Simulation summary

AlMo3 in Pm-3n, Na diffusing by the vacancy mechanism, on Mo's site, paired with a vacancy of Mo
functional: r²SCAN
Bader charge of Na (in the lowest state): 0.74 e
magnetic moment of Na (in the lowest state): 0 μB
relaxation volume (in the lowest state): 1.0 Å³
shortest Na-Al distance (in the lowest state): 2.66 Å
shortest Na-Mo distance (in the lowest state): 2.96 Å